Simulation summary

1. HfO2 (space group Pca2_1, no. 29), vacancy-zirconium pair (V_O–Zr_Hf), charge -1, spin 1/2, on the O site with 4 Hf at a mean 2.18 Å, about C1 symmetry, nucleus: Hf with 6 O at 2.05 to 2.22 Å, 3.22 Å from the atom with the most spin: HSE (remark: hardly checked against measurements for such a metal; the electron may be partly the host's own; the orbital term is left out, and may be large; the isotropic part lacks core polarization) ¹⁷⁷Hf Fermi contact hyperfine interaction 1.26 MHz, ¹⁷⁷Hf anisotropic hyperfine parameter b (A∥ = a + 2b) 4.40 MHz
2. a 3-atom Co cluster on Ge(100)-(2×1), with one H on each dimer atom, lowest form found, including any reaction with the surface: rev-vdW-DF2 (remark: the same calculation in r2SCAN+rVV10 missed its lab check; an atom lies within the surface; includes the cost of raising sunken adatoms to the surface; it reacts with the surface, and a lower structure may well be missing) energy per atom to break the cluster up completely into isolated adatoms on the surface 0.76 eV
3. amorphous oxide with a metal composition of In:Ga:Zn = 2:1:2, Zn atom (bonded to 4 O; 3.50 Å from the defect) at an O vacancy holding one H (charge -1; as H on metal; the missing O was bonded to 1 In, 1 Ga and 1 Zn; nearest metals Ga at 1.5 Å, Zn at 1.9 Å, In at 2.0 Å, Zn at 3.4 Å and Zn at 3.7 Å): HSE06 on r²SCAN geometries (remark: such values missed their lab check; a learned potential made the glass; it may ionize in a larger cell; metals trap two of the electrons, and in HSE06 such forms are almost never as stable as charge +1) ⁶⁷Zn quadrupole coupling constant (C_Q) -16.8 MHz
4. AlP (space group F-43m) doped with Te to 1.5×10²¹ cm⁻³ (6.25% substitution of P), periodic charge-neutral doping, pristine r2SCAN lattice constants, SOC not included: TASK on r²SCAN geometries (remark: the same calculation in HSE06 missed its lab check) optical effective mass of the undoped host in the rigid-band approximation at the same electron concentration 0.439 m_e, bare plasma frequency ωp of the pristine host under rigid-band n-type doping to the same carrier density 2.19 eV